Calculated properties

## wurtzite GaN (P63mc), F on N's site next to Fe on Ga's site, charge +1, spin 2, about Cs symmetry, nucleus: F with 3 Ga at 2.09 to 2.14 Å, part of the defect, 2.68 Å from the atom with the most spin
HSE06 results
N↑ − N↓ in the atom's Voronoi cell: -0.003 electrons
s-orbital spin population in the atom's PAW sphere: -0.001 electrons

## zircon (ZrSiO4), N_{O}–P_{Si} center, charge +1, spin 1/2, about Cs symmetry, nucleus: Zr with 7 O at 2.09 to 2.30 Å and 1 N at 2.26 Å, 2.26 Å from the atom with the most spin
HSE06 results
remark: the isotropic part is numerically unsure by about 3 MHz; the isotropic part lacks core polarization
zirconium-91 principal hyperfine coupling (smallest in magnitude): 10.6 MHz
zirconium-91 principal hyperfine coupling (intermediate in magnitude): 11.5 MHz
A(⁹¹Zr) principal value (largest in magnitude): 13.9 MHz

## excess chlorine atom in a-W64B20N16, mean over sampled cells, zero-point vibrations neglected
r2SCAN results
remark: not checked against measurements; a most stable site has a host atom moved to another place, and a lower one may have been missed; an unconverged hop may be higher; leaves out a cell with no converged saddle; for H in metallic glasses such barriers are mostly above the measured ones; a learned potential made the glass
E_a for diffusion: 4.59 eV

## freestanding (100)-oriented film of rocksalt MgO (Fm-3m, 7 cation layers thick), 3×3 cell, bare, 1 Be_Mg per 79 Å² cell, dopants in the second cation layer
r²SCAN+rVV10 results
remark: not checked against measurements
average change in bond vectors upon doping, cation layer 7 counted from the surface near the dopants: 0.00 Å

## unmodified β-Ga2O3(010) surface, reaction GaCl3(N2H4)2* + 3 H* (on O) → Ga vacancy holding 3 H + GaCl3(N2H4)2(g) at a top Ga atom (originally bonded to 3 O), 1.37 nm² surface cell
rev-vdW-DF2//r²SCAN+rVV10 results
remark: not checked against measurements; a state may be metastable; the surface is metastable, as it has a lower form
etch product desorption energy: 3.60 eV

## 4H-SiC (P63mc), Sc on Si's site next to a vacancy of C, 4H polytype, charge 0, spin 1/2, on the hexagonal site of C and the quasi-cubic site of Si, about Cs symmetry, nucleus: Si with 4 C at 1.88 to 1.89 Å, 3.01 Å from the atom with the most spin, mean of 2 alike
r²SCAN on HSE06 geometries results
N↑ − N↓ in the atom's Voronoi cell: 0.012 electrons

## a-Al2O3-coated a-In3GaZn2O8, O atom (bonded to 2 Ga at 1.89 Å and 1 In at 2.15 Å; 4.5 Å from the defect's centre; 1.1 Å into the amorphous In3GaZn2O8 from the interface) at an O vacancy (charge +2; 1.1 Å into the amorphous In3GaZn2O8 from the interface) in a stack
r²SCAN ΔSCF on HSE06 geometries results
remark: atoms' shifts narrowly missed their lab check; one small model of the interface; includes a wider rearrangement of the stack; not converged with the cell's size
O 1s CLS vs. the same atom with the defect absent: 1.27 eV

## 5-fold site on the FeF3(01-12) surface, reaction Fe(acac)* + F* + Hacac(g) → Fe(acac)2* + HF(g) at a top Fe atom (originally bonded to 5 F), 1.33 nm² surface cell
RPBE//r²SCAN+rVV10 results
remark: not checked against measurements; a state may be metastable; crowded by its periodic images
ligand uptake energy (negative = exothermic): 1.88 eV

## the reaction Al(CH3CH(CH2)CH3)2(Cp)* → Al(CH3CH(CH2)CH3)2* + (Cp)* on Al/Cu-terminated θ-CuAl2(101)
harmonic transition-state theory on optB88-vdW//rev-vdW-DF2 results
remark: the same calculation in rev-vdW-DF2 missed its lab check on barriers; only an estimate, as no saddle converged
log10 k_f(200 °C) in s⁻¹: 8.8
log10 k_f(300 °C) in s⁻¹: 9.6
log10 k_f(400 °C) in s⁻¹: 10.1
common logarithm of the rate constant of the back reaction in s⁻¹ per site, at 300 °C and unit coverages: 7.1
log10 of the reactive sticking coefficient at 300 °C: 0.0

## anatase TiO2 (I41/amd), Mn on Ti's site, charge +1, spin 2, about Cs symmetry, nucleus: Ti with 6 O at 1.91 to 1.99 Å, 3.0 Å from the atom with the most spin
HSE06 results
remark: hardly checked against measurements for such a metal; a lower, rearranged state exists; a state with opposed spins is lower; the ground state is unsure
isotropic part of the ⁴⁷Ti hyperfine tensor: -1.23 MHz
A_dip(⁴⁷Ti) (A∥ = A_iso + 2A_dip): -0.19 MHz

## wurtzite AlN with Be on 12.5% of the cation sites and Ge on 12.5% of the cation sites, stress-free, one quasi-random Al36Be6Ge6N48 cell, uniform polarization reversal through the layered hexagonal structure
LDA results
remark: not checked against measurements
barrier height for polarization switching: 259.8 meV per formula unit
E_reversed − E_initial (dopants fixed in place): -0.2 meV per formula unit
½ΔP on switching, c-axis component: 140.0 μC cm⁻²

## amorphous In-Zn oxide (In:Zn = 1:2), O atom (neighbours In at 2.05 Å (which has 4 O), In at 2.20 Å (6 O), In at 2.45 Å (6 O), In at 2.49 Å (6 O); 2.19 Å from the defect) at an O vacancy (charge +2; the missing O was bonded to 2 In and 2 Zn; nearest metals In at 2.2 Å, Zn at 2.2 Å, In at 2.3 Å, Zn at 2.8 Å and Zn at 3.4 Å), 1 eV broadening, energy scale calibrated to ZnO's measured peak
r²SCAN with a full core hole results
remark: not checked against measurements; a learned potential made the glass
O K-edge XAS peak cross-section (1st of 2 peaks): 1.07 Mb
peak absorption cross section at the oxygen K edge (2nd peak out of 2): 0.70 Mb

## interstitial Rh in a-SiOₓ with stoichiometry parameter x = 1.5, q = +1, cell-to-cell mean
PBEsol on r²SCAN geometries results
remark: not checked against measurements; the glass is a bond-switching model; a lower path may be missing
effective migration barrier over 10 Å, measured from the lowest site: 3.22 eV

## reaction Al(C2H5)2(Cp)* → Al(C2H5)(Cp)* + C2H5* on Al/Sc-terminated Al3Sc(111)
optB88-vdW//rev-vdW-DF2 results
remark: the same calculation in rev-vdW-DF2 missed its lab check; an adsorbate's ring lies on the surface, and has nearly left its metal
activation energy from the adsorbed reactant: 0.35 eV

## the gas-phase oxidative addition Pt(CH3)2(CO) + SiH2Cl2 → Pt(SiH2Cl)(CH3)2Cl(CO)
PBE0-D3(BJ)//ωB97X-D3(BJ) results
remark: the same calculation in ωB97M-V missed its lab check on activation energies
298 K activation enthalpy for the singlet channel measured from the separated-reactant asymptote: -24.9 kJ mol⁻¹

## Nb4N3 (niobium nitride) (I4/mmm, no. 139), Ta_{i}
r2SCAN results
remark: not checked against measurements; it pushes an atom of Nb off its site
solution energy of Ta relative to bulk Ta: 7.74 eV

## gaseous AlMe2(OSiH3), name: dimethyl(siloxo)aluminium
binary-encounter-Bethe (BEB) theory on G0W0 levels//ωB97X-D3(BJ) results
remark: this method missed its lab check
maximum total EI cross section: 15.2 Å²

## Mg_1 on Ni(100)
RPBE results
remark: the same calculation in r2SCAN+rVV10 missed its lab check on barriers
surface migration energy by the hopping mechanism, easiest direction: 0.321 eV

## gaseous Si(OSiH3), name: (siloxo)silicon
G0W0@ωB97X-D3(BJ)//ωB97X-D3(BJ) results
remark: not checked against measurements
ionisation energy of occupied level 1, counted from the highest, degenerate levels grouped: 6.9 eV
ionisation energy of occupied level 2, counted from the highest, degenerate levels grouped: 11.2 eV
ionisation energy of occupied level 3, counted from the highest, degenerate levels grouped: 12.0 eV
ionisation energy of occupied level 4, counted from the highest, degenerate levels grouped: 12.3 eV
ionisation energy of occupied level 5, counted from the highest, degenerate levels grouped: 12.4 eV
ionisation energy of occupied level 6, counted from the highest, degenerate levels grouped: 12.7 eV

## rock-salt-structured MgO with Mg-site Be substitution (4 in 16 f.u.), one quasi-random cell, (001) film clamped to the lattice of TiN, space group P1, pseudocubic axes a ≤ b
r²SCAN+rVV10 results
remark: not checked against measurements; the film keeps a shear from its dopants' order; includes local shifts around the defects
polarization estimated from nominal ionic charges: 53.0 μC cm⁻²

## In-Ga-Zn oxide (amorphous, 1:1:2 metal atomic ratio), Ga atom (with a share of the trapped electrons; neighbours O at 1.90, 1.92 and 1.93 Å; nearest metal Ga at 2.54 Å; 1.48 Å from the defect) at an O vacancy (charge 0; the missing O was bonded to 2 Ga and 1 Zn; nearest metals Ga at 1.5 Å, Ga at 1.7 Å, Zn at 2.0 Å, Zn at 3.5 Å and Ga at 3.6 Å)
r2SCAN results
remark: not checked against measurements; a learned potential made the glass; with the core hole its sign may differ
initial-state Ga 1s core-level binding energy shift relative to the Ga average in the defect-free film: 0.28 eV
initial-state Ga 1s core-level binding energy shift relative to the same atom in the defect-free structure: 0.24 eV

## reaction Mo(Cp)* → Mo* + (Cp)* on Si-terminated Mo5Si3(110)
harmonic transition-state theory on r²SCAN+rVV10//rev-vdW-DF2 results
remark: the same calculation in rev-vdW-DF2 missed its lab check on barriers; the saddle has no imaginary mode on a rigid slab; a much lower path may exist
log10 k_f(200 °C) in s⁻¹: -22.9
log10 k_f(300 °C) in s⁻¹: -16.9
log10 k_f(400 °C) in s⁻¹: -12.6
common logarithm of the rate constant of the back reaction in s⁻¹ per site, at 300 °C and unit coverages: 7.1

## a-HfO2-coated a-In2O3, Al on In's site with added H (charge +3; 4.1 Å into the amorphous In2O3 from the interface; nearest its centre are O at 1.1 Å, Al at 1.6 Å and H at 1.6 Å) in a stack
PBEsol on HSE06 geometries results
remark: atoms' shifts narrowly missed their lab check; one small model of the interface; includes a wider rearrangement of the stack
defect-induced initial-state ΔE_B(In 3d) for one atom at a distance of 3.1 Å from the defect center: 0.48 eV
defect-induced initial-state ΔE_B(O 1s) for one atom at a distance of 3.3 Å from the defect center: 0.30 eV
defect-induced initial-state ΔE_B(O 1s) for one atom at a distance of 3.5 Å from the defect center: 0.31 eV
defect-induced initial-state ΔE_B(In 3d) for one atom at a distance of 3.6 Å from the defect center: 0.48 eV
defect-induced initial-state ΔE_B(O 1s) for one atom at a distance of 3.8 Å from the defect center: 0.37 eV
defect-induced initial-state ΔE_B(In 3d) for one atom at a distance of 3.8 Å from the defect center: 0.41 eV

## amorphous-state HfOF2, ligand transfer F* + SiHCl(CH3)2 → Cl* + SiHF(CH3)2, which hands Cl to a top Hf atom (originally bonded to 6 F), 1.39 nm² surface cell
HSE06-D3(BJ)//r²SCAN+rVV10 results
remark: r2SCAN+rVV10 missed its lab check on barriers; a higher saddle may lie on the way; a more strongly bound state lies off this path; one site of one small amorphous model; the barrier may be largely the molecule's release from another site
overall barrier including desorption (largest rise from any state to a later one): 1.06 eV